Calculated properties

MoSSe, P-on-S substitution (P_{S}) in a sheet, 1/12 substitution / r2SCAN+D3(BJ)-ATM / substitution energy 2.02 eV
O4SiZr in I41/amd, Li-on-Si substitution (Li_{Si}), 1/6 substitution / PBEsol / substitution energy 10.67 eV
MgSe2TeZn2 in Imm2, (1 0 0) face, 4.1 Å thick film / LDA / electron affinity 3.29 eV
Ge2Pd3Zr in Pmc21, Ti-on-Zr substitution (Ti_{Zr}), 1/4 substitution / HSE06 / density of states within about 0.4 eV of the Fermi level 0.405 states/eV per atom